DFT results

With DFT (r2SCAN), we obtain for ordered AlSb₀.₄As₀.₆ [Cm] a lattice constant a of 13.79 Å, a lattice constant b of 4.157 Å, a lattice constant c of 10.17 Å, a density of 3.952 g/cm³, a mean distance to the nearest neighbour of 2.501 Å and a β of the conventional cell of 119.6 °.
Calculations on YHBrI [P6₃mc] (P = 2 GPa) with HSE06+D3 yield a lattice constant a of 3.848 Å, a lattice constant c of 14.25 Å, a density of 5.394 g/cm³, a mean distance to the nearest neighbour of 2.597 Å, a shortest distance from I to its first shell of neighbours of 3.046 Å and a longest distance from I to its first shell of neighbours of 3.070 Å.
With DFT (r2SCAN), we obtain for Li2TiO3 [Imm2] a lattice constant a of 2.912 Å, a lattice constant b of 8.871 Å, a lattice constant c of 3.986 Å, a density of 3.539 g/cm³ and a mean distance to the nearest neighbour of 1.939 Å. As measured, Li2TiO3 (β, C2/c) has a density of 3.413 g/cm³ (ceramic, biphasic sample, nominal 20 mol% Li2TiO3 in Li4SiO4, XRD Rietveld refinement).
With DFT (r2SCAN), we obtain for Rb₂LiIrF₆ [Fm3̄m] a lattice constant a of 8.238 Å, a density of 5.751 g/cm³ and a mean distance to the nearest neighbour of 2.215 Å.